## cubic scandium trialuminide [Pm-3m, cubic], unsupported (110) film with a thickness of 1.3 nm, made, 9 atomic layers, both faces Al-terminated, with 4.2 Cl atoms/nm² adsorbed in an ordered layer on the top face
r²SCAN results
vertical distance of chlorine above the slab's uppermost atom: 1.87 angstrom
minimum distance between adsorbed Cl and its nearest Al neighbor: 2.37 angstrom